Formula & Symmetry & Functional & Plasma energy ħω_p [eV] & vF,rms [×10⁵ m/s] & ρ·λ [×10⁻¹⁶ Ω m²] & ωp,min [eV] & ωp,max [eV] & ρ × λ (best axis) [×10⁻¹⁶ Ω m²] \\
\hline
Zr2AlB2 & Cmmm & r²SCAN & 3.72 & 5.47 & 20.4 & 3.11 & 4.36 & 14.5 \\